Task: estimate the r2SCAN+rVV10//rev-vdW-DF2 result for the reaction Al(CH3)* + H* → Al* + CH4* on Al-terminated RuAl(100) (remark: the same calculation in rev-vdW-DF2 missed its lab check; a lower minimum lies just before the saddle).
Answer: E_a relative to separately adsorbed reactants 1.40 eV

Q: What does r2SCAN+rVV10//rev-vdW-DF2 give for c-[C(CHC)CHCCHCHCH]* + O* → c-[C(CHC)CCCHCHCH]* + OH* on Ru(10-11) (remark: the same calculation in rev-vdW-DF2 missed its lab check; the barrier may be too low, as DFT didn't follow the whole path)?
A: The E_a relative to separately adsorbed reactants is 1.76 eV.